Calculated properties

## tetragonal AgSr8 (I4/mmm), (101) facet, 8.4 Å thick layer
r²SCAN results
surface energy γ: 0.32 J/m²

## hexagonal AsAu2Ba2Sn (P-6m2), (11-20) facet, 9.2 Å thick layer
MACE-MPA-0 (machine-learned potential) results
surface energy γ: 0.57 J/m²

## tetragonal CuPd2Sn (P4/mmm), neutral Va_Sn center, 32-atom supercell, elemental reference states
PET-OMat-S (machine-learned potential) results
E_form: 1.84 eV

## monoclinic Al8LuMn4 (C2/m), Ni_Al center (14-fold site), sublattice concentration 1/16
HSE results
substitution energy: 0.84 eV